Pd4Pt4Bi in I4/mmm by r2SCAN meta-GGA -> modulus of rigidity 45.7 GPa, elastic modulus (E) 127 GPa, Poisson's ratio ν 0.39, crystallographic density D_x 16.3 g/cc, B 195 GPa, universal anisotropy index A^U 0.96